At the rMS-RPBEl level, a C dopant on a B site (CB) in hR24-tungsten triboride (1 of 24 replaced) shows a density of electronic states g(E) within roughly 0.4 eV on either side of the Fermi level of 0.125 states/eV per atom.